Computed values

Task: estimate the LDA result for tetragonal PbGeP$_2$ in #122 (remark: doubtful).
Answer: DOS near E$_F$ (about ±0.2 eV) 0.050 states/eV per atom

Task: estimate the PBEsol result for A15 PbV$_3$.
Answer: DOS near E$_F$ (about ±0.2 eV) 1.522 states/eV per atom